DFT results

orthorhombic CaNbO3, face: (0 1 0) | r2SCAN+rVV10 | surface energy of the most stable (010) termination: 0.53 J/m² | work function Φ of the (010) surface (lowest-energy termination): 2.48 eV
InIBr (space group C2) | r2SCAN+rVV10 | magnetization M: 0.0 μB per atom